Computed values

O interstitial in amorphous In-Ga-Zn-O (In:Ga:Zn = 2:1:1), at a site where it rests at charge 0 as a peroxide ion, with O bonded to In at 2.12 Å, In at 2.22 Å, and O bonded to Zn at 2.01 Å, In at 2.16 Å by DFT-r2SCAN (remark: a learned potential made the glass; not checked against measurements, and a related check on crystals missed; one site in one model) → (0/2-) charge transition level above the VBM 1.03 eV
TiC (#225), 1/2[1-10](111) slip by LDA on r2SCAN geometries (remark: not checked against measurements) → unstable stacking fault energy γ_usf with relaxation only normal to the slip plane 4160 mJ/m²
the gas-phase dissociation GeH2(C2H4) → GeH(C2H4) + H by r2SCAN-D4//ωB97X-D3(BJ) (remark: not checked against measurements) → bond strength (BDE, 0 K) 2.82 eV
gaseous [IrCl(PF3)2]2 by PBE0-D3(BJ) → d(Ir-Cl), centre to ligand 2.388 Å, d(Ir-P), centre to ligand 2.125 Å, IAO charge on the central Ir -0.08 e, central-atom Ir charge from Bader charge analysis 0.12 e, distance between the two central atoms 3.601 Å
cleavage of cyclo[CH(SiCl)CHCHCHCH]* to C5H5* and SiCl* over Si-terminated RhSi(011) (MnP-type cell with b < a < c) by rev-vdW-DF2 → length of the breaking Si-C bond in the transition state 2.39 Å, abs(ν_imag) at the TS, rigid slab 81 1/cm, net QTAIM charge on the adsorbate in the transition state -0.62 e, ZPE correction to the forward barrier -0.05 eV
C2H2 adsorbed on Si-terminated NbSi2(10-12) by detailed balance with unit sticking on RPBE//rev-vdW-DF2 (remark: the same calculation in rev-vdW-DF2 missed its lab check on binding energies) → log10 of the desorption rate constant in s⁻¹ at 200 °C -4.2, log10 of the desorption rate constant in s⁻¹ at 300 °C -0.5, log10 of the desorption rate constant in s⁻¹ at 400 °C 2.1
amorphous Ga-Zn oxide (Ga:Zn = 1:5), O atom (bonded to 1 Ga and 2 Zn; 3.36 Å from the defect) at an O vacancy holding one H (charge -1; as H on metal; the missing O was bonded to 4 Zn; nearest metals Zn at 1.4 Å, Zn at 1.6 Å, Zn at 1.8 Å, Zn at 2.2 Å and Zn at 3.6 Å) by DFT-r2SCAN (remark: not checked against measurements; a learned potential made the glass; metals trap two of the electrons, and in HSE06 such forms are almost never as stable as charge +1; without the cell's charged background, about 0.2 eV higher per unit of positive charge; with the core hole its sign may differ) → initial-state O 1s core-level binding energy shift relative to the O average in the defect-free film -0.31 eV, initial-state oxygen 1s core-electron binding energy minus that of the same atom without the defect -0.15 eV
bare Ru(0001) slab, bis(acetylacetonato)dicarbonylruthenium adsorbed on a full inhibitor layer of aniline (bound by aniline → C6H6N* + ½ H2; 1.9 per nm²), 1.57 nm² cell, gas at 10 Pa by transition-state theory on r2SCAN+rVV10 (remark: not checked against measurements; with estimated vibrations) → lg θeq for molecular adsorption at 250 °C, with no reactions considered 0.0
cleavage of the Si–H bond in the Si(GeH3)2F–H cluster model of SiGe by OH⁻ in aqueous solution, 3 further explicit waters, etchant at 1 mol/L, associative path by ωB97M-V/C-PCM//B3LYP-D4 (remark: this method missed its lab check; in ωB97M-V/SMD it lies below a neighboring minimum, so is no barrier from that side) → Gibbs energy change at 25 °C on going from the separated reactants to transition state 1 (Si-O formation accompanied by 2 H transfers) 32.1 kJ mol⁻¹
amorphous phase of In-Ga-Zn-O with 4:2:3 cation stoichiometry, Ga atom (with a share of the trapped electrons; neighbours O at 1.91, 1.95, 1.95 and 2.03 Å; nearest metal Ga at 2.77 Å; 1.9 Å from the defect) at an O vacancy (charge 0; the missing O was bonded to 2 In and 2 Ga; nearest metals Ga at 1.5 Å, Ga at 1.9 Å, In at 2.4 Å, In at 2.5 Å and Zn at 3.5 Å) by HSE06 ΔSCF on r2SCAN geometries (remark: not checked against measurements; a learned potential made the glass; it may ionize in a larger cell) → Ga 2p chemical shift in binding energy, referenced to the average of all Ga sites in the defect-free film -0.41 eV
H-terminated Si(001)-(2×1), neutral Ge atom on Si's site, 2.36 nm² cell by rev-vdW-DF2//r2SCAN+rVV10 (remark: r2SCAN+rVV10 missed its lab check) → segregation energy from layer 9 to the surface layer, negative if favorable 0.08 eV, segregation energy to the 2nd atomic layer from the 9th (negative = energetically favored) -0.03 eV, E(layer 3, between dimer rows) − E(layer 9) -0.04 eV, E_seg, 9th → 3rd layer, under a dimer row (negative if favorable) 0.02 eV, energy change on moving the atom from the ninth to the fourth layer, between dimer rows -0.04 eV, energy change on moving the atom from the ninth to the fourth layer, beneath a dimer row 0.04 eV
tetragonal P42/nmc ZrO2 with Si substituting 6.25% of the cations, clamped to the polar phase's (001) plane at -2% biaxial strain, in its own lowest orientation, one quasi-random Zr30Si2O64 cell by DFT (LDA) (remark: not checked against measurements) → ε∞ (mean) 5.45
amorphous phase of In-Ga-Zn-O with 10:1:1 cation stoichiometry, O atom (neighbours In at 2.07 Å (which has 5 O), In at 2.10 Å (6 O), In at 2.13 Å (6 O); 2.88 Å from the defect) at an O vacancy (charge 0; the missing O was bonded to 3 In; nearest metals In at 1.9 Å, In at 2.0 Å, In at 2.3 Å, In at 3.5 Å and In at 3.8 Å), 1 eV broadening, energy scale calibrated to ZnO's measured peak by LAK with a full core hole on r2SCAN geometries (remark: not checked against measurements; a learned potential made the glass; it may ionize in a larger cell) → O K-edge σ_abs at peak 1 of 2 0.76 Mb, X-ray absorption cross-section σ at the 2nd of 2 O K-edge peaks 0.88 Mb
monoclinic HfO2 (P21/c), interstitial Ta, net spin 0 μB at charge +5 and 1 μB at charge +4 by HISS (remark: the same atoms are lower as another defect; an unsure charge correction; such values missed their lab check) → emission bandwidth at 0 K for electron capture by a center of charge +5 0.53 eV
gas-phase reaction PhEt → cyclo[C(CHCH3)CHCHCHCHCH] + H, PhEt: ethylbenzene by a collision-limit estimate on r2SCAN-D4//PBE0-D3(BJ) with Lindemann falloff (remark: not checked against measurements) → log10 of the upper-bound first-order rate constant (s⁻¹) at 300 °C under 100 Pa of N2 -13.8
a-InGaZnO4 cooled at a rate of 270 × 10¹² K/s, O atom (bonded to 2 In and 1 Ga; to 2 In, 1 Ga and 1 Zn without the defect; 3.22 Å from the defect) at an O vacancy holding one H (charge +1; as H on metal; the missing O was bonded to 1 In and 3 Zn; nearest metals Zn at 1.9 Å, Zn at 2.3 Å, In at 2.6 Å, Zn at 2.9 Å and Ga at 3.2 Å) by DFT-r2SCAN (remark: such values missed their lab check; a learned potential made the glass; includes a lasting rearrangement of the glass) → ¹⁷O QCC (C_Q) 2.51 MHz, quadrupole asymmetry parameter η 0.59
hydroxylated (0001) surface of α-quartz SiO2 with 9.7 geminal Si-OH groups per nm², etch step (*O)SiF3 + H2(g) → *OH + SiHF3(g) (H2 breaking the last Si-O back bond; once the site has reacted with 1 HF), 1.44 nm² cell by r2SCAN+rVV10 → HOMO level of the slab before the etch step (E_vac = 0) -8.18 eV, E_LUMO − E_vac of the slab before reaction -1.92 eV, slab HOMO energy vs. vacuum after reaction, with any gas-phase product removed -8.14 eV, vacuum-referenced energy of the slab's lowest unoccupied state after reaction and desorption of any volatile product -1.90 eV
unsupported 2-cation-layer ZrO2 (100) slab cleaved from the antipolar Pbca phase, indexed on a 10.1 × 5.3 × 5.1 Å cell, bare by LDA on r2SCAN+rVV10 geometries (remark: not checked against measurements) → specific surface energy (mean of both faces) 1.8 J/m², E − E(bulk monoclinic P21/c) 1518.7 meV per cation, relative energy of the parent bulk polymorph, referenced to bulk monoclinic P21/c 26.4 meV per cation, absolute value of the vacuum-level discontinuity across the film 0.00 eV
shorted FeCAP made of (111)-oriented Pca21 Hf0.5Zr0.5O2 and Ru(0001) electrodes, 6 cation planes thick, ordered alloy, hcp Ru strained to fit the film, abrupt single-domain model, polarization counted from cubic fluorite, with Al in place of all the outermost cations and 1/2 O removed for each outermost cation at its top interface, polarized away from the top interface, at the interface that the polarization points toward by r2SCAN+rVV10 (remark: not checked against measurements) → surface density of contacts between the film's O and the electrode's Ru 6.6 per nm², closest O(film)···Ru(electrode) contact 2.04 Å, average contact length d_avg from oxygen in the film to ruthenium in the electrode 2.09 Å, surface density of contacts between the film's Zr and the electrode's Ru 17.7 per nm², closest Zr(film)···Ru(electrode) contact 2.95 Å, average contact length d_avg from zirconium in the film to ruthenium in the electrode 3.40 Å
missing O atom near the SiO2-on-Si3N4 interface, 0.4 Å into the amorphous SiO2 from interface 1, at a site bonded to 2 Si, Fermi level at the VBM of amorphous Si3N4, against O2 molecules by DFT-r2SCAN (remark: one site in one model; the carrier is trapped on other atoms nearby; not checked against measurements) → formation energy, charge state -1 7.88 eV, formation energy, charge state -2 11.06 eV
Gd substituting for Hf at a (011)-oriented head-to-tail 90° domain wall in ferroelectric orthorhombic HfO2 (Pca21), a twin that exchanges b and c, by the operation (a,c,b), charge -1, defect at (0, 0, 0) of the non-polar parent's cell, one defect per 74 Å² of wall, wall moving with oxygen staying in its cation tetrahedron by r2SCAN+rVV10 (remark: not checked against measurements) → energy barrier for moving the defect-free domain wall over the same wall area 0.069 eV
gas-phase dissociative electron attachment e⁻ + LaMe2(OH) → LaMe2⁻ + OH by B2GP-PLYP-D3(BJ)//ωB97X-D3(BJ) (remark: not checked against measurements) → 0 K thermochemical threshold energy 4.45 eV
interstitial C atom at the Σ5 (310)[001] symmetric tilt boundary of L1₂ Al3Sc, most stable interstitial site, one solute atom per 1.06 nm² by DFT-r2SCAN (remark: not checked against measurements) → E_seg relative to a bulk Al3Sc interstitial site (negative = bound) -0.86 eV
amorphous In2O3, O atom (bonded to 4 In; 3.54 Å from the defect) at interstitial H (charge -1; as a hydroxyl; nearest metals In at 2.7 Å, In at 2.8 Å, In at 2.9 Å, In at 3.0 Å and In at 3.1 Å) by LAK on r2SCAN geometries (remark: such values missed their lab check; a learned potential made the glass; it may ionize in a larger cell; metals trap two of the electrons, and in HSE06 such forms are almost never as stable as charge +1) → ¹⁷O QCC (C_Q) 2.62 MHz